Within GW (G0W0 from PBE), As1 Mg1 Na1 [P4/nmm, No. 129] is found to have a computed smallest direct gap of 1.865 eV.

Within r²SCAN, tantala [Pmmn, No. 59] (+0.75% biaxial strain in the (001) plane) (remark: doubtful: it includes the strain energy of another functional's geometry) is found to have an energy relative to the unstrained structure of 0.569 meV per atom.

A 2D form of Mo1 Se4 Ta1 (-2.4% biaxial strain in its plane) was studied in PBE, where its work function Φ equals 5.50 eV.

A sheet of SnMoSe4 (+0.8% uniaxial strain in its plane, at right angles to a shortest lattice vector) was studied in PBE, where its work function Φ equals 5.29 eV.

Within CHGNet 0.3.0 (machine-learned potential), Ca3 In1 [Fm-3m, No. 225] (-0.75% biaxial strain in the (111) plane) is found to have a mean atomic volume of 32.1 Å³ per atom.

Ba1 Hf2 O6 Sr1 [Pmm2, No. 25] (at 3 GPa) was studied in PET-OMat-S (machine-learned potential), where its mean atomic volume equals 14.2 Å³ per atom.

Within PET-OMat-S (machine-learned potential), SnCSi14 [P-42m] is found to have an E_form of 0.11 eV per atom.

Pb3 S4 Se1 Sn2 [Cm, No. 8] was studied in PBEsol (remark: doubtful), where its mean atomic volume equals 26.6 Å³ per atom.

Ge4 Ni2 Pd1 Pt1 [Pm, No. 6] was studied in LDA (VWN), where its density of states N(E) averaged over approximately EF ± 0.2 eV equals 0.286 states/eV per atom.

K1 Li1 O6 Ta2 [R32, No. 155] was studied in PBEsol, where its lowest optical phonon frequency at Γ (imaginary shown as negative) equals -155.1 cm^-1.

As1 S1 Sb1 Te2 [R3m, No. 160] (at 4 GPa) was studied in PET-MAD-S 1.6+D3(BJ) (machine-learned potential), where its mean atomic volume equals 25.1 Å³ per atom.

Cd1 S2 Zn1 [P-4m2, No. 115] (on the lattice of CdZnSe2) was studied in LDA, where its elastic stiffness c33 equals 64.94 GPa, its elastic stiffness c44 equals 34.83 GPa, its νH equals 0.218, its longitudinal wave velocity of the polycrystalline aggregate equals 4.218 km s⁻¹, its transverse sound velocity vt of the polycrystalline aggregate equals 2.534 km s⁻¹ and its elastic-constant Debye temperature TD equals 288.9 K.

Within optB88-vdW, Ge6 Nb1 Ta2 [C222, No. 21] (remark: doubtful: it includes the strain energy of another functional's geometry) is found to have an E_form of -0.12 eV per atom.

CdP2SnS6 [R-3] (R-3 order with 0% unlike pairs) was studied in rev-vdW-DF2, where its mass density equals 3.504 g/cm3, its average nearest-neighbour interatomic distance equals 2.212 Å, its unit cell dimension a equals 6.417 Å and its lattice parameter c equals 38.71 Å.

Ba3 O9 Ti2 Zr1 [Pmm2, No. 25] (at 8 GPa) was studied in r²SCAN, where its mean atomic volume equals 13.0 Å³ per atom.

Within PBE+D3(BJ), CdI2-type hafnium diselenide (+1.6% biaxial strain in the (0001) plane) is found to have a unit cell dimension a of 3.775 Å, a lattice parameter c of 6.039 Å, a mass density of 7.497 g/cm3, an average nearest-neighbour interatomic distance of 2.679 Å, a distance from hafnium to the closest atom in its first coordination shell of 2.679 Å and a longest Hf bond length in the first coordination shell of 2.679 Å. In the lab, unstrained HfSe2 (P-3m1) shows a density of 7.46 g/cm³. In the lab, unstrained HfSe2 (octahedral coordination, P-3m1) shows a = 3.748, c = 6.159 Å.